Rh, (111)-cut slab, ~11 Å thick, outermost Rh replaced by Ni
functional: PW91
density of states within about 0.2 eV of the Fermi level: 1.787 states/eV per atom
spin polarisation near the Fermi level: -24.66 %
largest spin moment on one atom: 0.630 μB

As3 Ga1 In2 (P3m1), substitutional Si impurity at the Ga site (Si$_{\mathrm{Ga}}$) (site 1 of 2), 1 of 6 replaced
functional: GGA-PBE
remark: doubtful
net spin moment of the cell: 0.333 μB
largest spin moment on one atom: 0.027 μB

Be1 Li1 P1 (P4/nmm)
functional: GGA-PBE
lattice constant a: 3.605 Å
lattice constant c: 5.994 Å
density: 2.000 g/cm³
mean distance to the nearest neighbour: 2.344 Å
shortest distance between two atoms: 2.228 Å
expt.: a = 3.617, c = 6.032 Å (anti-PbFCl type), density = 1.98 g/cm³ (anti-PbFCl type)

chalcopyrite CuGaSe$_2$(110) slab (I$\bar{4}$2d), d$_{slab}$ = 4.0 Å
functional: LDA
remark: doubtful: it includes the strain energy of another functional's geometry
surface energy: 0.51 J/m2

ordered Na$_{0.75}$Li$_{0.25}$S(11$\bar{2}$0) slab (P$\bar{6}$m2), d$_{slab}$ = 8.6 Å
functional: PBE+D3(BJ)
electron affinity: 2.79 eV

Ag2 Al3 Ni1 (P4/mmm), neutral Ag antisite on the Ni site (Ag$_{\mathrm{Ni}}$), 24-atom supercell
functional: WC
density of states within about 0.4 eV of the Fermi level: 0.301 states/eV per atom

HfWO5 (Pm)
functional: optB88-vdW
remark: doubtful: the average over energy may be far from the value at the Fermi level itself, and can even change the other way
density of states within about 0.4 eV of the Fermi level: 0.017 states/eV per atom

zinc-blende MgSe (F-43m), P substituting for Se, 1 in 16
functional: GGA-PBEsol
net spin moment of the cell: 0.997 μB
largest spin moment on one atom: 0.240 μB

C2 Si1 W1 (R3m), neutral C antisite on the W site (C$_{\mathrm{W}}$), supercell size: 28 atoms, reference: pure elements
functional: LDA
remark: doubtful: it includes the strain energy of another functional's geometry
formation energy: 2.38 eV

Pd1 S1 Se1(010) slab (Pca2$_1$), d$_{slab}$ = 5.7 Å
functional: optB88-vdW
ionization potential: 5.42 eV

Na5ReO6 (C2/m), neutral Na vacancy (site 1 of 3), 36-atom cell, from the pure elements
functional: AM05
remark: doubtful: it includes the strain energy of another functional's geometry
formation energy: 3.95 eV

ordered ZnS$_{0.5}$Te$_{0.5}$ (P3m1)
functional: r²SCAN
lattice constant a: 4.068 Å
lattice constant c: 6.688 Å
density: 5.032 g/cm³
mean distance to the nearest neighbour: 2.417 Å
mean distance from Zn to its 4 nearest neighbours: 2.502 Å

Fe2 Ni1(110) slab (I4/mmm), d$_{slab}$ = 5.2 Å
functional: GGA-PBEsol
surface energy: 2.76 J/m2

Hf1 S4 Sn1, (110)-cut slab, approximately 8 Å thick, {100} in cubic notation, with selenium replacing the outermost sulfur
functional: HSE06@PBE
ionization potential: 6.61 eV

Al1 H4 Li1 (P$\bar{4}$3m), substitutional Cd impurity at the Al site (Cd$_{\mathrm{Al}}$), 1 of 8 replaced
functional: RPBE+D3
net spin moment of the cell: 0.999 μB
largest spin moment on one atom: 0.081 μB

NbMoAs2 (P-3m1)
functional: r²SCAN
density of states within about 0.4 eV of the Fermi level: 0.458 states/eV per atom